Q: What does DFT-PBE give for SiGe [R-3m] (+2% uniaxial strain along [11-20], other dimensions held)?
A: The average nearest-neighbor distance ⟨dNN⟩ is 2.404 angstrom, the shortest Ge nearest-neighbour distance is 2.438 angstrom and the maximum first-shell Ge–neighbour separation r_max is 2.504 angstrom.